* ordered Zr0.5Ti0.5Si (space group Pmc2_1, No. 26), Nb at the Zr position (site 2 of 2), 12.5% Nb: r²SCAN D(E) averaged from about 0.4 eV below to about 0.4 eV above EF 0.356 states/eV per atom
* Bi3GaO6 (space group R3, No. 146): rSCAN (remark: doubtful) harmonic mean of the directional hole effective masses 1.144 mₑ
* MoVS4 (space group P-6m2, No. 187), Te at the S position (next to 3 Mo), 1 in 16: PBE+D3(BJ) ΔE_sub 1.23 eV
* GeSi2 (space group Cm, No. 8): GGA-PBE a-axis length 14.61 Å, cell parameter along the b axis 3.920 Å, lattice parameter c 9.379 Å